Calculations on the gas-phase dissociative ionization e⁻ + SiBr2I → SiBrI + Br⁺ + 2 e⁻ with ωB97M-V//ωB97X-D3(BJ) (remark: not checked against measurements) yield a thermochemical reaction threshold ΔE(0 K) of 13.77 eV.

With a mean-field microkinetic model on optB88-vdW//rev-vdW-DF2 (worse than guessing on published processes), we obtain for thermal ALD of Mo on Mo(110) from MoCp(CO)2(NO), then O3 (doses: 10 Pa for 2 s then 100 Pa for 10 s, with 5 s purges) (remark: this model missed its lab check; the model has no sink for the precursor's carbon, so any that stays limits growth; saturation is unsure, as dense layers rebuild the surface; no growth of Mo, with solid MoO2 favoured; that may be false, as this functional puts deposition too far uphill) a net Mo deposition per ALD cycle at 100 °C of 0.00 atoms/nm² and a net Mo deposition per ALD cycle at 200 °C of 0.00 atoms/nm².

Calculations on CCHCCHCO* dissociation into CHCCHC* and CO* on Ir(111) with optB88-vdW//rev-vdW-DF2 (remark: the same calculation in rev-vdW-DF2 missed its lab check) yield a barrier height from the adsorbed reactant to the transition state of 0.72 eV.

Calculations on gaseous SbFCl2 (name: dichlorofluoroantimony) with binary-encounter-Bethe (BEB) theory on Hartree-Fock orbitals with an ωB97M-V threshold (remark: not checked against measurements) yield a total electron ionization cross section at 12 eV of 0.124 Å², a total electron ionization cross section at 15 eV of 1.07 Å², a total electron ionization cross section at 20 eV of 3.47 Å², a total electron ionization cross section at 30 eV of 6.89 Å², a total electron ionization cross section at 50 eV of 9.73 Å² and a total electron ionization cross section at 70 eV of 10.4 Å².

Calculations on a recoiling Si atom in Si (Fd-3m) (bonded to 4 Si, 144-atom cell at 0 K, kicked along [-0.04 -0.73 1], 35° from pointing at a bonded neighbour, on a line that passes 0.6 Å from the Si atom 3.8 Å ahead) with r2SCAN molecular dynamics yield a maximum excursion d_max of the primary knock-on atom (PKA) following a recoil of 6.91 eV of 1.63 Å, a maximum excursion d_max of the primary knock-on atom (PKA) following a recoil of 8.29 eV of 2.05 Å, a maximum excursion d_max of the primary knock-on atom (PKA) following a recoil of 9.95 eV of 2.47 Å, a maximum excursion d_max of the primary knock-on atom (PKA) following a recoil of 11.9 eV of 2.80 Å, a maximum excursion d_max of the primary knock-on atom (PKA) following a recoil of 14.3 eV of 3.09 Å and a maximum excursion d_max of the primary knock-on atom (PKA) following a recoil of 17.2 eV of 3.40 Å.

Calculations on a H interstitial defect in Au (Fm-3m, cubic) (another low site, H next to 3 Au, 1.73 Å from the nearest ideal Au site) with r2SCAN (remark: not checked against measurements) yield a ΔE without ZPE vs. the lowest-energy r2SCAN site (H next to 4 Au) of 0.12 eV.

Calculations on the recoil ejection of Cl from the surface of Cl/Si0.5Ge0.5(100)-(2×1) at a coverage of 1 Cl per dimer atom (kick along the outward normal to the Cl atom, which has 1 Cl-Ge bond to the surface and is outermost, 1.22 nm² cell at 0 K) with r2SCAN (remark: not checked against measurements) yield an energy cost of removing a neutral chlorine atom with all atomic positions fixed of 3.55 eV.

With HSE06 ΔSCF on r2SCAN geometries, we obtain for an O atom (neighbours Ga at 1.90 Å (which has 4 O), In at 2.12 Å (5 O), In at 2.30 Å (5 O), In at 2.59 Å (6 O); 3.93 Å from the defect) at an O vacancy (charge +2; the missing O was bonded to 1 In, 1 Ga and 1 Zn; nearest metals In at 2.2 Å, Ga at 2.4 Å, Zn at 2.7 Å, Zn at 2.8 Å and In at 3.2 Å) in InGaZnO4 in the amorphous state (remark: not checked against measurements; a learned potential made the glass; without the cell's charged background, about 0.2 eV higher per unit of positive charge) an O 1s core-level binding energy shift relative to the O average in the defect-free film of 0.47 eV.

With r2SCAN+rVV10//rev-vdW-DF2, we obtain for CH3I adsorbed on Co(0001) (remark: the same calculation in rev-vdW-DF2 missed its lab check on binding energies) a free energy of adsorption with harmonic vibrational contributions at 200 °C and 10 Pa of 0.02 eV, a free energy of adsorption with harmonic vibrational contributions at 300 °C and 10 Pa of 0.24 eV and a free energy of adsorption with harmonic vibrational contributions at 400 °C and 10 Pa of 0.45 eV.

With binary-encounter-Bethe (BEB) theory on Hartree-Fock orbitals with an ωB97M-V threshold, we obtain for gaseous TaO2(OH) (name: hydroxodioxotantalum) (remark: not checked against measurements; Hartree-Fock's electronic state may differ from DFT's) a total electron ionization cross section at 100 eV of 8.65 Å², a total electron ionization cross section at 200 eV of 7.42 Å², a total electron ionization cross section at 500 eV of 4.64 Å² and a total electron ionization cross section at 1000 eV of 2.89 Å².

Calculations on CH3NCN(ads) → CH3N(ads) + CN(ads) on CoSi2(111) with Si termination with optB88-vdW//rev-vdW-DF2 (remark: the same calculation in rev-vdW-DF2 missed its lab check) yield a barrier height from the adsorbed reactant to the transition state of 0.81 eV.

With r2SCAN+rVV10, we obtain for a surface O atom (bonded to O and 3 Zr; 1.1 Å below the adsorbate-free surface's top heavy atom) beside reacted F2 (split into 2 × F (on Zr)) on hydroxylated monoclinic ZrO2(-111), with 4.5 bridging OH per nm² (coverage 0.75 per nm²) (remark: other products may be lower) a d(O–O) of 1.46 Å, a shortest O–Zr bond of 2.24 Å and a longest O–Zr bond length of 2.34 Å.

With ωB97M-V//ωB97X-D3(BJ), we obtain for the gas-phase dissociative ionization e⁻ + NbF4(NHMe) → NbF4⁺ + NHMe + 2 e⁻ (remark: not checked against measurements) a thermochemical reaction threshold ΔE(0 K) of 11.49 eV.

Calculations on the gas-phase dissociative ionization e⁻ + GeMe2(iPr) → GeMe2 + iPr⁺ + 2 e⁻ with B2GP-PLYP-D3(BJ)//ωB97X-D3(BJ) (remark: not checked against measurements; a structure keeps a stray imaginary mode) yield a thermochemical reaction threshold ΔE(0 K) of 9.13 eV.

With r2SCAN+rVV10, we obtain for a free-standing (111) slab of monoclinic (P21/c) HfO2 with 5 cation layers (with 1 × (O replaced by 2 Cl) on each face per 49 Å² cell) (remark: not checked against measurements; the k-mesh can miss a band edge) an electron affinity E_vac − E_C (bulk E_C, avg. of both faces) of 3.80 eV.

With r2SCAN ΔSCF, we obtain for an O atom (neighbours In at 2.05 Å (which has 4 O), In at 2.07 Å (5 O), In at 2.08 Å (5 O)) in In2O3 in the amorphous state (defect-free, quenched sample 2) (remark: not checked against measurements; a learned potential made the glass) an O 1s core-level binding energy shift relative to the O average in the defect-free film of -0.01 eV.

With r2SCAN+rVV10, we obtain for the etch step (*O)SiF3 + CF2(g) → SiF3-CF2-*O (CF2 inserting into the Si-O back bond; once the site has reacted with 1 HF) on (0001) face of alpha-quartz SiO2 bearing 9.7 fluorine atoms per square nanometer (1.44 nm² cell) a ZPE correction to E_a (adsorbed state → TS) of 0.05 eV, a ZPE correction to the transition-state energy relative to the separated reactants of 0.07 eV, a ΔZPE_ads (before reaction) of 0.03 eV and a ZPE correction to the reaction energy (separated reactants → product) of 0.11 eV.

Calculations on aqueous-phase [Ru(C3H2O4)(H2O)4] (octahedral, singlet, ligand bound by 2 carboxyl O; ligand, in any protonation state: malonate) with B3LYP-D4/C-PCM with no outer waters yield a length of the bond between Ru and the carboxyl O of the ligand of 2.070 Å, a r_min(Ru–O_water) of 2.143 Å and a longest Ru–O(aqua) distance of 2.175 Å.

Calculations on vacancy-assisted In migration in AlNi (Pm-3m, cubic) (on Al's site, paired with a vacancy of Al) with RPBE on r2SCAN geometries (remark: the same calculation in r2SCAN missed its lab check; an upper bound) yield a diffusion activation energy at constant vacancy concentration of 1.54 eV.

With scalar-relativistic r2SCAN, we obtain for an isolated pair of neutral Na and Xe atoms (lowest electronic state found, head-on collision, by centre-of-mass energy) (remark: not checked against measurements) a minimum interatomic separation R_min in a collision at 1000 eV of 0.524 Å.

With ωB97M(2) with measured sublimation enthalpies and rev-vdW-DF2's formation energy of the solid, we obtain for the reaction WOCl4(g) + 4 SiH2Cl2(g) → WSi2(s) + SiCl4(g) + SiCl3OH(g) + H2(g) + 5 HCl(g) (remark: the same calculation in ωB97M-V missed its lab check) a Δ_rH(298 K) of -0.58 eV.

Calculations on an O atom (bonded to 2 Ga and 1 Zn; to 1 In, 1 Ga and 2 Zn without the defect; 3.60 Å from the defect) at an O vacancy (charge 0; the missing O was bonded to 1 In and 2 Ga; nearest metals In at 1.1 Å, Ga at 1.5 Å, Ga at 3.2 Å, Ga at 3.3 Å and Ga at 3.4 Å) in a-In–Ga–Zn–O with cation ratio In:Ga:Zn = 1:4:1 with r2SCAN (remark: such values missed their lab check; a learned potential made the glass; includes a lasting rearrangement of the glass; the sign means little, as η is near 1) yield a NQCC C_Q for ¹⁷O of 5.57 MHz and a quadrupolar asymmetry of 0.99.

Calculations on a substitutional H on an O site in amorphous indium zinc oxide (In/Zn = 1/3) (Fermi level at the conduction band minimum, against ½O2 and ½H2) with HSE06 (relaxed in HSE06) (remark: a learned potential made the glass; not checked against measurements; some of its traps are shallow in r2SCAN, and may ionise in a larger cell) yield a std. dev. of formation energy over sites, q = -1 of 0.38 eV.

Calculations on the etch step (*N)2(*NH)SiF + HF(g) → (*N)2SiF2···*NH2 (HF adding across the Si-N back bond (to *NH); biaxially strained by -4%) on β-Si3N4(0001) surface with 6.0 NH2 groups and 6.0 NH groups per nm² (1.38 nm² cell) with transition-state theory on HSE06-D3(BJ)//r2SCAN+rVV10 with a CCSD(T) cluster correction (remark: r2SCAN+rVV10 missed its lab check on barriers; a lower path may exist) yield a common logarithm of the rate in s⁻¹ per empty site for crossing the barrier from the gas at 1 Torr and 25 °C of -18.1, a common logarithm of the rate in s⁻¹ per empty site for crossing the barrier from the gas at 1 Torr and 250 °C of -9.4, a common logarithm of the rate in s⁻¹ per empty site for crossing the barrier from the gas at 1 Torr and 600 °C of -4.7, a log10(k/s⁻¹) for barrier crossing from the adsorbed state at 25 °C of -15.0, a log10(k/s⁻¹) for barrier crossing from the adsorbed state at 250 °C of -3.5 and a log10(k/s⁻¹) for barrier crossing from the adsorbed state at 600 °C of 2.6.